Calculated properties

[r2SCAN] tetragonal Ru4ScSn6 (I-42m): computed band gap = 0.0 eV